Q: What does rev-vdW-DF2 give for the H adatom on Si-terminated tetragonal MoSi₂(112) at an initial I coverage of 5.6 nm⁻² (cell cross-section 1.24 nm^2) (remark: the surface itself rearranges; the search may have missed a lower arrangement of the layer)?
A: The shortest bond from adsorbate H to surface Si is 1.77 Å and the shortest bond from adsorbate H to surface Mo is 1.80 Å.

Q: What does rev-vdW-DF2 give for Si₃H₈ adsorbed on Si-terminated Mo₃Si(110) precovered with 17.0 O per nm² (cell cross-section 1.35 nm^2) (remark: the surface itself rearranges; the layer rearranges into a lower form than its reference; an adsorbed state may be short-lived; it may split as it lands; the layer has a lower arrangement that the search missed; the search may have missed a lower arrangement of the layer; may include a further rebuilding of the surface)?
A: The shortest bond from adsorbate H to surface Si is 1.87 Å, the longest Si-H bond length within the adsorbate is 1.53 Å and the longest Si-Si bond length within the adsorbate is 2.36 Å.